First-principles data

formula; system; method; stockholder (Hirshfeld) charge on Zr [e]; Hirshfeld charge on the germyl ligand [e]; Hirshfeld charge on each NMe2 ligand [e]; unpaired spin population on zirconium from Hirshfeld analysis; Hirshfeld spin population on the germyl ligand; net Hirshfeld spin per N(CH3)2 fragment
gaseous Zr(GeH3)(NMe2)3⁺; doublet, cation of: tris(dimethylamido)(germyl)zirconium; ωB97X-D3(BJ); 0.69; 0.15; 0.05; 0.19; 0.40; 0.13